Within r2SCAN+D3(BJ), the (100) surface of In2O3 (space group C2/m) (5.8 Å film) (remark: doubtful: it includes the strain energy of another functional's geometry) is found to have a specific surface energy of 1.1 J/m^2.